Computed values

compound; space group; method; D_calc [g/cm³]; formation energy with respect to competing phases [meV/atom]; cohesive energy of the solid [eV atom⁻¹]; electronic DOS g(E_F) [per eV per atom]
MgMn2ZnGe2; P4mm, No. 99; r2SCAN; 5.73; 41; 3.07; 0.38